First-principles data

Crystal	Space group	System	Method	Result
Pd2IrTiSi4	Pm	+2% biaxial strain in the (001) plane	PBEsol	calculated band-gap energy 0.0 eV
CuO	P4_2/mmc	+2.4% biaxial strain in the (001) plane	PBE	density of states within about 0.2 eV of the Fermi energy 0.537 states/eV per atom; avg. Fermi velocity vF 3.086 10⁵ m/s